We ran rMS-RPBEl on SrZnGa2Sn(100) surface in Imm2 (8.9 Å thick film) and found that its WF is 3.7 eV.